Simulation summary

According to r2SCAN meta-GGA, an O atom (bonded to 4 In; to 3 In without the defect; 2.77 Å from the defect) at an O vacancy with one H 2.3 Å away (charge -1; as H on metal; the missing O was bonded to 3 In; the metals nearest to the vacant site are In at 1.3 Å, In at 2.0 Å, In at 2.5 Å, In at 3.7 Å and In at 3.8 Å) in indium gallium oxide (amorphous, 3 In per 1 Ga) (remark: such values missed their lab check; a learned potential made the glass; the structure isn't a minimum in HSE06; it may ionize in a larger cell; metals trap two of the electrons, and in HSE06 such forms are almost never as stable as charge +1) has a ¹⁷O C_Q of 1.59 MHz and a quadrupolar asymmetry of 0.78.